the reaction Al(N(CH3)3)* → Al* + N(CH3)3* on Al/Cu-terminated η2-CuAl(001) (axes b < c < a) | rev-vdW-DF2 | transition-state Al–N bond length for the bond being broken 3.29 angstrom | imaginary frequency of the transition state (magnitude, rigid slab) 38 cm-1 | net QTAIM charge on the adsorbate in the transition state 0.26 e | E_ZPE(TS) − E_ZPE(IS) -0.06 eV
reaction Al(N(CH3)2)3* → Al(N(CH3)2)2* + N(CH3)2* on Al-terminated D023-ZrAl3(110) | rev-vdW-DF2 | transition-state Al–N bond length for the bond being broken 2.85 angstrom | imaginary frequency of the transition state (magnitude, rigid slab) 99 cm-1 | net QTAIM charge on the adsorbate in the transition state -1.48 e | E_ZPE(TS) − E_ZPE(IS) -0.01 eV